According to HSEsol, BiSb3Se3Te3 [Cm] (remark: doubtful: it includes the strain energy of another functional's geometry) has an energy of mixing ΔE_mix (reference states: Sb4Se3Te3 and Bi4Se3Te3, both in space group C2/m) of -0.729 meV atom⁻¹.